Calculated properties

formula  system  functional  remark  Arrhenius activation energy of the reaction from the adsorbed state at 250 °C [eV]  base-10 logarithm of the Arrhenius A factor for reaction from the adsorbed precursor state in s⁻¹ at 250 °C  log10 k_fwd (k_fwd in s⁻¹, adsorbed reactant) at 250 °C  log10 of the probability of reaction per gas-surface collision at 250 °C
a-HfO₂ with a surface OH coverage of 6.7 per nm²  reaction O-H* + HfCp(NMe2)3 → O-Hf(C5H5)(NMe2)2* + HNMe2 (HfCp(NMe2)3 = (cyclopentadienyl)tris(dimethylamido)hafnium) at a full inhibitor layer of CF3COOH (bound by CF3COOH + OH* → C2O2F3* + H2O; 4.2 per nm²), cell footprint 1.19 nm², gas pressure set to 10 Pa  transition-state theory on r2SCAN+rVV10  not checked against measurements; an unconfirmed saddle; one patch of a glass that a learned potential made; with estimated vibrations  1.70  10.6  -5.8  -18.7